Within a mean-field microkinetic model on optB88-vdW//rev-vdW-DF2 (worse than guessing on published processes), thermal ALD of HfSi on Si-terminated HfSi(210) (axes b < c < a) from HfCpCl3, then SiCl4, then H2 (doses: 10 Pa for 2 s then 100 Pa for 10 s then 100 Pa for 10 s, with 5 s purges) (remark: this model missed its lab check; the model has no sink for the precursor's carbon, so any that stays limits growth; some by-products' volatility is assumed; no growth of HfSi, with solid SiC favoured; that may be false, as this functional puts deposition too far uphill) is found to have a net Hf loading per cycle at T = 300 °C of 0.00 atoms/nm² and a net Si loading per cycle at T = 300 °C of 0.00 atoms/nm².